1. Au$_4$In$_3$Sn [Pmm2, no. 25]: PBEsol (remark: doubtful: the k-mesh, or the interpolation on it, may be too coarse) density of states within about 0.2 eV of the Fermi level 0.310 states/eV per atom